detailed balance with unit sticking on r2SCAN+rVV10//rev-vdW-DF2 predicts that HCN* on Al-terminated D0₂₃ (tI16) ZrAl3(110) (remark: the same calculation in rev-vdW-DF2 missed its lab check on binding energies) has a log10 of the desorption rate constant in s⁻¹ (200 °C) of -2.8, a log10 of the desorption rate constant in s⁻¹ (300 °C) of 0.7 and a log10 of the desorption rate constant in s⁻¹ (400 °C) of 3.1.
detailed balance with unit sticking on RPBE//rev-vdW-DF2 predicts that AlH(CH3)Cl adsorbed on Al/Cu-terminated η2-CuAl(001) (axes b < c < a) (remark: the same calculation in rev-vdW-DF2 missed its lab check on binding energies) has a log10 of the desorption rate constant in s⁻¹ (200 °C) of 3.9, a log10 of the desorption rate constant in s⁻¹ (300 °C) of 6.2 and a log10 of the desorption rate constant in s⁻¹ (400 °C) of 7.8.
detailed balance with unit sticking on r2SCAN+rVV10//rev-vdW-DF2 predicts that Al(Me-amd)Cl2 on the Al/Ru-terminated RuAl(110) surface (Me-amd: N,N'-dimethylacetamidinate) (remark: the same calculation in rev-vdW-DF2 missed its lab check on binding energies; the slab's lower magnetic state isn't used) has a log10 of the desorption rate constant in s⁻¹ (200 °C) of -6.1, a log10 of the desorption rate constant in s⁻¹ (300 °C) of -1.6 and a log10 of the desorption rate constant in s⁻¹ (400 °C) of 1.5.
detailed balance with unit sticking on r2SCAN+rVV10//rev-vdW-DF2 predicts that Al(iPr-amd)(C2H5)2 adsorbed on Al-terminated NiAl(100) (iPr-amd: N,N'-diisopropylacetamidinate) (remark: the same calculation in rev-vdW-DF2 missed its lab check on binding energies; a bond is so stretched that an adsorbate may be little more than its pieces) has a log10 of the desorption rate constant in s⁻¹ (200 °C) of -3.5, a log10 of the desorption rate constant in s⁻¹ (300 °C) of 1.0 and a log10 of the desorption rate constant in s⁻¹ (400 °C) of 4.1.
detailed balance with unit sticking on rev-vdW-DF2 predicts that the Al(CH3CH(CH2)CH3)2Cp adsorbate on Al-terminated Ni2Al3(10-11) (remark: this method missed its lab check on binding energies; an adsorbate's ring lies on the surface, and has nearly left its metal) has a log10 of the desorption rate constant in s⁻¹ (200 °C) of -2.2, a log10 of the desorption rate constant in s⁻¹ (300 °C) of 1.7 and a log10 of the desorption rate constant in s⁻¹ (400 °C) of 4.3.
detailed balance with unit sticking on rev-vdW-DF2 predicts that CH2CHCCH adsorbed on Si/Ti-terminated Ti5Si3(0001) (remark: this method missed its lab check on binding energies; the program warned about an electronic state) has a log10 of the desorption rate constant in s⁻¹ (200 °C) of -30.3, a log10 of the desorption rate constant in s⁻¹ (300 °C) of -21.7 and a log10 of the desorption rate constant in s⁻¹ (400 °C) of -15.7.
detailed balance with unit sticking on r2SCAN+rVV10//rev-vdW-DF2 gives AlCl3(ads) on Rh(100) (remark: the same calculation in rev-vdW-DF2 missed its lab check on binding energies) a log10 of the desorption rate constant in s⁻¹ (200 °C) of -12.9, a log10 of the desorption rate constant in s⁻¹ (300 °C) of -7.9 and a log10 of the desorption rate constant in s⁻¹ (400 °C) of -4.3.
detailed balance with unit sticking on rev-vdW-DF2 predicts that Al/Cu-terminated θ-CuAl2(101) with adsorbed cyclo[CH2CH2CH2CH2CH2] (remark: this method missed its lab check on binding energies) has a log10 of the desorption rate constant in s⁻¹ (200 °C) of 11.9, a log10 of the desorption rate constant in s⁻¹ (300 °C) of 12.5 and a log10 of the desorption rate constant in s⁻¹ (400 °C) of 12.8.